Simulation summary

Within r2SCAN meta-GGA, an H atom (neighbours Zn at 1.65 Å (which has 4 O), Ga at 1.69 Å (4 O); nearest O at 2.35 and 2.46 Å) at interstitial H (charge -1; as H on metal; nearest metals Zn at 1.6 Å, Ga at 1.7 Å, Ga at 3.2 Å, Ga at 3.5 Å and Zn at 3.6 Å) in amorphous In-Ga-Zn oxide (In:Ga:Zn = 2:3:1) (remark: such values missed their lab check, which had only other elements; a learned potential made the glass; usually not the lowest form at this charge) is found to have a quadrupole coupling C_Q of ²H of 0.088 MHz and a field-gradient asymmetry η of 0.14. Within LAK on r2SCAN geometries, an H atom (of a hydroxyl; nearest O at 1.007 and 1.60 Å; its O has Ga at 1.97 Å (which has 5 O), In at 2.22 Å (6 O), In at 2.36 Å (6 O)) at interstitial H (charge -1; as a hydroxyl; nearest metals Ga at 2.4 Å, In at 2.7 Å, Ga at 2.8 Å, Ga at 3.0 Å and Ga at 3.0 Å) in amorphous In-Ga-Zn oxide (In:Ga:Zn = 3:2:1) (remark: such values missed their lab check, which had only other elements; a learned potential made the glass; metals trap two of the electrons, and in HSE06 such forms are almost never as stable as charge +1) is found to have a quadrupole coupling C_Q of ²H of 0.174 MHz and a field-gradient asymmetry η of 0.11. Within r2SCAN meta-GGA, an H atom (of a hydroxyl; nearest O at 0.978 and 2.08 Å; its O has In at 2.12 Å (which has 6 O), In at 2.25 Å (5 O), In at 2.61 Å (6 O); H at 1.77 Å) at an O vacancy holding two H (charge +2; as one H on metal and a hydroxyl; the missing O was bonded to 1 In and 2 Ga; nearest metals Ga at 1.9 Å, Ga at 2.2 Å, In at 2.8 Å, In at 3.4 Å and In at 3.5 Å) in amorphous InGaZnO_x (In/Ga/Zn molar ratio 3/1/1) (remark: such values missed their lab check, which had only other elements; a learned potential made the glass) is found to have a quadrupole coupling C_Q of ²H of 0.259 MHz and a field-gradient asymmetry η of 0.01. An H atom (of a hydroxyl; nearest O at 1.001 and 1.61 Å; its O has Zn at 1.99 Å (which has 4 O), Zn at 2.02 Å (4 O), Zn at 2.02 Å (3 O)) at interstitial H (charge -1; as a hydroxyl; nearest metals Zn at 2.1 Å, Zn at 2.3 Å, Zn at 2.4 Å, In at 2.5 Å and In at 2.7 Å) in amorphous InGaZnO_x (In/Ga/Zn molar ratio 2/1/3) was studied in HSE06 on r2SCAN geometries (remark: such values missed their lab check, which had only other elements; a learned potential made the glass; the structure isn't a minimum in HSE06; metals trap two of the electrons, and in HSE06 such forms are almost never as stable as charge +1; includes a lasting rearrangement of the glass), where its quadrupole coupling C_Q of ²H equals 0.187 MHz and its field-gradient asymmetry η equals 0.04. Within HSE06 on r2SCAN geometries, an H atom (of a hydroxyl; nearest O at 1.002 and 1.57 Å; its O has Ga at 1.83 Å (which has 4 O), Zn at 1.98 Å (4 O)) at an O vacancy holding two H (charge +2; as one H on metal and a hydroxyl; the missing O was bonded to 2 Ga and 1 Zn; nearest metals Ga at 1.9 Å, Ga at 1.9 Å, Ga at 2.9 Å, Zn at 3.0 Å and Zn at 3.3 Å) in amorphous Ga-Zn oxide (Ga:Zn = 1:2) (remark: such values missed their lab check, which had only other elements; a learned potential made the glass) is found to have a quadrupole coupling C_Q of ²H of 0.186 MHz and a field-gradient asymmetry η of 0.10.